Computed values

formula & symmetry & theory & result \\
\hline
C₈H₆BrNS & #19 & r²SCAN+rVV10 & number of 3p electrons per sulfur atom in filled states 3.8; S 3p-band center vs. VBM (occupied states) -3.71 eV; number of 4p electrons per bromine atom in filled states 5.0; Br 4p-band center vs. VBM (occupied states) -2.87 eV \\
NaMoO₂(AsO₄) & #29 & r2SCAN meta-GGA & number of 4d electrons per molybdenum atom in filled states 3.4; Mo 4d-band center vs. VBM (occupied states) -3.91 eV; number of 4s electrons per arsenic atom in filled states 0.5; As 4s-band center vs. VBM (occupied states) -8.44 eV; number of 4p electrons per arsenic atom in filled states 1.1; As 4p-band center vs. VBM (occupied states) -4.59 eV \\
Hg₂AlSbCl₄ & #60 & r²SCAN+rVV10 & number of 5d electrons per mercury atom in filled states 9.9; Hg 5d-band center vs. VBM (occupied states) -5.75 eV; number of 3p electrons per aluminum atom in filled states 1.5; number of 5s electrons per antimony atom in filled states 1.8; Sb 5s-band center vs. VBM (occupied states) -8.45 eV; number of 5p electrons per antimony atom in filled states 3.8 \\
Tb2MgGe2 & P4/mbm & r2SCAN meta-GGA & number of 5d electrons per terbium atom in filled states 2.3; Tb 5d-band center vs. EF (occupied states) -2.11 eV; number of 4s electrons per germanium atom in filled states 1.4; Ge 4s-band center vs. EF (occupied states) -8.74 eV; number of 4p electrons per germanium atom in filled states 3.2; Ge 4p-band center vs. EF (occupied states) -2.60 eV \\
HfNb & #11 & r2SCAN meta-GGA & number of 5d electrons per hafnium atom in filled states 3.0; Hf 5d-band center vs. EF (occupied states) -1.59 eV; number of 4d electrons per niobium atom in filled states 4.3; Nb 4d-band center vs. EF (occupied states) -1.52 eV \\
Au₃Sn₂Si & #15 & r2SCAN meta-GGA & number of 3p electrons per silicon atom in filled states 2.8; Si 3p-band center vs. EF (occupied states) -4.04 eV \\
Rb₂VI₅Br & #42 & r²SCAN+U+rVV10 & number of 4p electrons per bromine atom in filled states 5.4; Br 4p-band center vs. EF (occupied states) -2.40 eV \\
K2ThSe3 & C2/m & r²SCAN+rVV10 & number of 3p electrons per potassium atom in filled states 6.0; K 3p-band center vs. VBM (occupied states) -12.58 eV; number of 6d electrons per thorium atom in filled states 2.3; number of 5f electrons per thorium atom in filled states 0.6; Th 5f-band center vs. VBM (occupied states) -0.46 eV; number of 4p electrons per selenium atom in filled states 4.9 \\
C₁₅H₁₂ClN₅O & #4 & r²SCAN+rVV10 & number of 2p electrons per nitrogen atom in filled states 3.3; N 2p-band center vs. VBM (occupied states) -4.73 eV; number of 3p electrons per chlorine atom in filled states 5.1; Cl 3p-band center vs. VBM (occupied states) -3.10 eV \\
LiTa2H6 & C2/m & r2SCAN meta-GGA & number of 5d electrons per tantalum atom in filled states 4.2; Ta 5d-band center vs. EF (occupied states) -3.60 eV; number of 1s electrons per hydrogen atom in filled states 1.2; H 1s-band center vs. EF (occupied states) -6.16 eV \\
Ti₃CoBe₈ & #160 & r2SCAN meta-GGA & number of 3d electrons per titanium atom in filled states 2.8; Ti 3d-band center vs. EF (occupied states) -1.62 eV; number of 3d electrons per cobalt atom in filled states 7.7; Co 3d-band center vs. EF (occupied states) -2.17 eV \\
Hf₅NbC₅ & #12 & r2SCAN meta-GGA & number of 5d electrons per hafnium atom in filled states 2.8; number of 4d electrons per niobium atom in filled states 3.8; number of 2p electrons per carbon atom in filled states 3.3; C 2p-band center vs. EF (occupied states) -3.59 eV \\